DFT results

tetragonal FeAlB in I4₁/amd
functional: r2SCAN meta-GGA
E(lowest non-altermagnetic order) − E(lowest altermagnetic order): -62.9 meV per magnetic atom

monoclinic Fe(SCN)₂ in C2/m
functional: r²SCAN+rVV10
mass per unit volume: 2.49 g/cm³
decomposition energy (negative if stable): 365 meV per atom
E_coh: 5.05 eV/atom

orthorhombic ZnGa₂SiO₆ in Cmcm
functional: r2SCAN meta-GGA
atomic volume: 10.0 Å³/atom

Fe2CoBe7Al2 in R-3m
functional: r2SCAN meta-GGA
mass per unit volume: 4.22 g/cm³
decomposition energy (negative if stable): 48 meV per atom
E_coh: 4.22 eV/atom
Fermi-level density of states: 0.30 per eV per atom

orthorhombic SiB₂O₅ in P2₁2₁2₁
functional: r2SCAN meta-GGA
E_f: -2.65 eV/atom

monoclinic Ta₃C in C2/m
functional: r2SCAN meta-GGA
atomic volume: 15.0 Å³/atom

Sc4FeRh3 in Im-3m, double counting: fixed, bands: r2scan, kelvin: 600
functional: r²SCAN+DMFT at 600 K with a fixed double counting
magnetic-ion share of the DMFT DOS at the gap edge where that share is smaller (0 if gapless or if a wide band sets the gap): 0.00 %

tetragonal Cs₂BaI₄ in I4̄2d
functional: r2SCAN meta-GGA
bulk modulus: 14 GPa

Cr2GeC MAX phase in P63/mmc
functional: r2SCAN meta-GGA
frequency of the lowest Γ-point optical mode: 91 cm⁻¹
ω_max(Γ) without LO-TO splitting: 672 cm⁻¹

monoclinic RhTe₂ in C2/m, no spin
functional: r²SCAN+rVV10
E_f: -0.48 eV/atom

triclinic Cu₃Si₃B₂ in P1̄, no spin
functional: r2SCAN meta-GGA
E_f: 0.10 eV/atom

HfS2 in P63/mmc
functional: HSE06 hybrid DFT
calculated band-gap energy: 0.91 eV
measured: HfS2 (phase not stated): band gap 1.96 eV (single crystal, 298 K, indirect, E perpendicular to c, optical transmission)

tetragonal SrAg₃GaSe₄ in P4̄2m
functional: r2SCAN meta-GGA
mass per unit volume: 6.20 g/cm³
decomposition energy (negative if stable): 52 meV per atom
E_coh: 3.36 eV/atom
Fermi-level density of states: 0.01 per eV per atom

orthorhombic ScHfC₂N₅ in Cmcm
functional: r²SCAN+rVV10
atomic volume: 10.6 Å³/atom

NbFeCoGa in F-43m
functional: r2SCAN meta-GGA
elastic shear modulus: 100 GPa
Young's modulus E: 252 GPa

Re4FeAlB2 in P-6m2
functional: r2SCAN meta-GGA
mass per unit volume: 14.24 g/cm³
decomposition energy (negative if stable): 228 meV per atom
E_coh: 6.43 eV/atom
Fermi-level density of states: 0.51 per eV per atom